Formula	System	Method	Remark	Energy relative to AbBcBbA BaAcAaB stacking [meV per unit cell]	Interlayer spacing between the facing atomic planes [Å]	Interlayer shear mode of rigid layers [cm-1]	Interlayer breathing mode of rigid layers [cm-1]
a bilayer of MoSiGeN4 (N-Ge-N-Mo-N-Si-N from the bottom) on MoSiGeN4 (N-Si-N-Mo-N-Ge-N from the bottom) in AbBcBbA CbBaBbC stacking	sites lettered from the bottom, anions in capitals	DFT-LDA	not checked against measurements	36.06	3.009	8.6	22.4